Within r²SCAN, Na2LiNpS4 in P2/m, no. 10 is found to have an absolute local spin moment on Np including SOC of 2.17 μB and an absolute local spin moment on S including SOC of 0.09 μB. Rb2U2TiSe6 in C2/m was studied in r²SCAN+rVV10, where its modulus of the titanium nuclear quadrupole coupling e²Qq/h equals 7.53 MHz and its highest nuclear quadrupole resonance frequency of titanium equals 1.60 MHz.